| Formula | Symmetry | Functional | Result |
|---|---|---|---|
| HfZr2Pd | Cmcm | linear response in r2SCAN | electron-phonon mass enhancement parameter λ at the r2SCAN level 0.78 |
| Ga2Be5N2S5 | R3m | r2SCAN | incompressibility 119 GPa |